First-principles data

When zircon-type bismuth vanadate(3 1 0) is calculated with r2SCAN meta-GGA, the E_surf is 0.46 J m⁻².